Computed values

At the PET-OMat-S (machine-learned potential) level, Mo5RuAgAl in Pmm2, No. 25 shows a volume of 15.5 Å³/atom.